DFT results

Calculations on a Ga atom (bonded to 5 O; to 4 O without the defect; 2.50 Å from the defect) at an O vacancy (charge +2; the missing O was bonded to 3 Ga; nearest metals Ga at 2.2 Å, Ga at 2.5 Å, Ga at 2.5 Å, Ga at 3.0 Å and Ga at 3.6 Å) in Ga₂O₃ (amorphous) with HSE06 on r²SCAN geometries (remark: such values missed their lab check; a learned potential made the glass) yield a quadrupole coupling C_Q of ⁷¹Ga of -26.1 MHz. Calculations on a Ga atom (bonded to 4 O; 3.15 Å from the defect) at an O vacancy holding one H (charge +1; as H on metal; the missing O was bonded to 2 Ga and 1 Zn; nearest metals Ga at 1.8 Å, Zn at 2.0 Å, Ga at 2.8 Å, Zn at 3.3 Å and Ga at 3.5 Å) in a-InGaZnO (In:Ga:Zn = 1:3:2) with HSE06 on r²SCAN geometries (remark: such values missed their lab check; a learned potential made the glass; includes a lasting rearrangement of the glass) yield a quadrupole coupling C_Q of ⁷¹Ga of 14.2 MHz. Calculations on a Ga atom (bonded to 4 O; 3.45 Å from the defect) at interstitial H (charge +1; as a hydroxyl; nearest metals Zn at 2.4 Å, Zn at 2.4 Å, Zn at 2.6 Å, Ga at 2.7 Å and Zn at 2.7 Å) in amorphous Ga-Zn oxide (Ga:Zn = 1:1) with DFT-r2SCAN (remark: such values missed their lab check; a learned potential made the glass; includes a lasting rearrangement of the glass) yield a quadrupole coupling C_Q of ⁷¹Ga of -20.5 MHz and a field-gradient asymmetry η of 0.82. Calculations on a Ga atom (bonded to 4 O; 2.60 Å from the defect) at interstitial H (charge -1; as a hydroxyl; nearest metals Ga at 2.4 Å, Ga at 2.6 Å, Ga at 2.6 Å, In at 2.7 Å and In at 3.4 Å) in amorphous InGaO_x (In/Ga = 1/1) with DFT-r2SCAN (remark: such values missed their lab check; a learned potential made the glass; metals trap two of the electrons, and in HSE06 such forms are almost never as stable as charge +1) yield a quadrupole coupling C_Q of ⁷¹Ga of 20.8 MHz and a field-gradient asymmetry η of 0.50. Calculations on a Ga atom (bonded to 4 O; 3.70 Å from the defect) at interstitial H (charge -1; as a hydroxyl; nearest metals Ga at 2.4 Å, Zn at 2.5 Å, Zn at 3.1 Å, Ga at 3.1 Å and Zn at 3.2 Å) in amorphous GaZnO_x (Ga/Zn = 2/1) with HSE06 on r²SCAN geometries (remark: such values missed their lab check; a learned potential made the glass; it may ionize in a larger cell; metals trap two of the electrons; the sign means little, as η is near 1) yield a quadrupole coupling C_Q of ⁷¹Ga of -23.6 MHz. With DFT-r2SCAN, we obtain for a Ga atom (bonded to 6 O; 3.39 Å from the defect) at interstitial H (charge -1; as H on metal; nearest metals In at 1.9 Å, In at 1.9 Å, Ga at 2.3 Å, In at 3.2 Å and Ga at 3.3 Å) in amorphous InGaO_x (In/Ga = 2/1) (remark: such values missed their lab check; a learned potential made the glass; usually not the lowest form at this charge; the sign means little, as η is near 1) a quadrupole coupling C_Q of ⁷¹Ga of -10.8 MHz and a field-gradient asymmetry η of 0.98. With DFT-r2SCAN, we obtain for a Ga atom (bonded to 4 O; 2.93 Å from the defect) at an O vacancy holding two H (charge +2; as one H on metal and a hydroxyl; the missing O was bonded to 1 In, 1 Ga and 1 Zn; nearest metals Ga at 1.7 Å, In at 2.3 Å, Zn at 2.4 Å, In at 3.3 Å and Zn at 3.4 Å) in a-InGaZnO (In:Ga:Zn = 2:1:2) (remark: such values missed their lab check; a learned potential made the glass; the sign means little, as η is near 1) a quadrupole coupling C_Q of ⁷¹Ga of 12.2 MHz and a field-gradient asymmetry η of 0.90. Calculations on a Ga atom (bonded to 5 O; 3.64 Å from the defect) at an O vacancy holding one H (charge -1; as H on metal; the missing O was bonded to 1 In, 2 Ga and 1 Zn; nearest metals Zn at 1.9 Å, Ga at 1.9 Å, In at 2.5 Å, Ga at 2.9 Å and Ga at 3.1 Å) in InGaZnO₄ (amorphous) with DFT-r2SCAN (remark: such values missed their lab check; a learned potential made the glass; it may ionize in a larger cell; metals trap two of the electrons, and in HSE06 such forms are almost never as stable as charge +1; includes a lasting rearrangement of the glass) yield a quadrupole coupling C_Q of ⁷¹Ga of -6.2 MHz and a field-gradient asymmetry η of 0.41. Calculations on a Ga atom (bonded to 5 O; 3.91 Å from the defect) at interstitial H (charge -1; as H on metal; nearest metals In at 1.8 Å, Ga at 1.9 Å, In at 2.5 Å, Zn at 2.6 Å and In at 3.2 Å) in a-InGaZnO (In:Ga:Zn = 2:3:1) with LAK on r²SCAN geometries (remark: such values missed their lab check; a learned potential made the glass; usually not the lowest form at this charge) yield a quadrupole coupling C_Q of ⁷¹Ga of -14.9 MHz. With LAK on r²SCAN geometries, we obtain for a Ga atom (bonded to 5 O; to 6 O without the defect; 2.20 Å from the defect) at an O vacancy holding two H (charge +2; as one H on metal and a hydroxyl; the missing O was bonded to 3 Ga; nearest metals Ga at 1.9 Å, Ga at 2.2 Å, Ga at 2.3 Å, In at 3.5 Å and Ga at 3.7 Å) in amorphous InGaO_x (In/Ga = 1/5) (remark: such values missed their lab check; a learned potential made the glass) a quadrupole coupling C_Q of ⁷¹Ga of 7.9 MHz. With DFT-r2SCAN, we obtain for a Ga atom (bonded to 4 O; 3.96 Å from the defect) at interstitial H (charge +1; as a hydroxyl; nearest metals Ga at 2.4 Å, In at 2.6 Å, In at 2.7 Å, In at 3.0 Å and Ga at 3.1 Å) in amorphous InGaO_x (In/Ga = 1/2) (remark: such values missed their lab check; a learned potential made the glass) a quadrupole coupling C_Q of ⁷¹Ga of 10.7 MHz and a field-gradient asymmetry η of 0.77. With HSE06 on r²SCAN geometries, we obtain for a Ga atom (bonded to 4 O; 2.98 Å from the defect) at an O vacancy (charge +2; the missing O was bonded to 3 Ga; nearest metals Ga at 1.6 Å, Ga at 2.3 Å, Ga at 3.0 Å, Ga at 3.2 Å and Ga at 3.3 Å) in a-InGaZnO (In:Ga:Zn = 1:4:1) (remark: such values missed their lab check; a learned potential made the glass; includes a lasting rearrangement of the glass) a quadrupole coupling C_Q of ⁷¹Ga of 25.9 MHz. With LAK on r²SCAN geometries, we obtain for a Ga atom (bonded to 5 O; 3.62 Å from the defect) at an O vacancy holding one H (charge +1; as H on metal; the missing O was bonded to 3 In; nearest metals In at 2.1 Å, In at 2.3 Å, In at 2.5 Å, In at 3.1 Å and In at 3.2 Å) in amorphous In-Ga-Zn oxide (In:Ga:Zn = 4:1:1) (remark: such values missed their lab check; a learned potential made the glass) a quadrupole coupling C_Q of ⁷¹Ga of -15.3 MHz. Calculations on a Ga atom (with a share of the trapped electrons; neighbours O at 1.89, 1.89 and 1.95 Å; nearest metal In at 2.88 Å; 1.5 Å from the defect) at an O vacancy (charge 0; the missing O was bonded to 3 In and 1 Ga; nearest metals Ga at 1.5 Å, In at 2.2 Å, In at 2.2 Å, In at 2.8 Å and In at 3.6 Å) in a-InGaZnO (In:Ga:Zn = 10:1:1) with HSE06 on r²SCAN geometries (remark: such values missed their lab check; a learned potential made the glass; the structure isn't a minimum in HSE06; includes a lasting rearrangement of the glass; the sign means little, as η is near 1) yield a quadrupole coupling C_Q of ⁷¹Ga of 16.4 MHz and a field-gradient asymmetry η of 0.94. With HSE06 on r²SCAN geometries, we obtain for a Ga atom (bonded to 4 O; 3.41 Å from the defect) at an O vacancy holding one H (charge +1; as H on metal; the missing O was bonded to 1 Ga and 2 Zn; nearest metals Ga at 1.8 Å, Zn at 1.9 Å, Zn at 2.6 Å, Zn at 3.4 Å and Ga at 3.4 Å) in amorphous GaZnO_x (Ga/Zn = 1/2) (remark: such values missed their lab check; a learned potential made the glass) a quadrupole coupling C_Q of ⁷¹Ga of -19.2 MHz. Calculations on a Ga atom (bonded to 4 O; 3.22 Å from the defect) at an O vacancy with one H 2.1 Å away (charge -1; as H on metal; the missing O was bonded to 2 In and 1 Ga; the metals nearest to the vacant site are Ga at 1.5 Å, In at 1.7 Å, In at 2.3 Å, Ga at 3.8 Å and In at 3.9 Å) in a-InGaZnO (In:Ga:Zn = 2:1:1) with DFT-r2SCAN (remark: such values missed their lab check; a learned potential made the glass; metals trap two of the electrons, and in HSE06 such forms are almost never as stable as charge +1) yield a quadrupole coupling C_Q of ⁷¹Ga of 17.1 MHz and a field-gradient asymmetry η of 0.87.